First-principles data

We ran PBEsol at r2SCAN's lattice on the N_O–Sc_Hf center in hafnium(IV) oxide (HfO₂) (Pca2₁) (charge +1, at a 3-fold site of O, C1 symmetry) and found that its d(N–O) at the defect is 1.391 Å.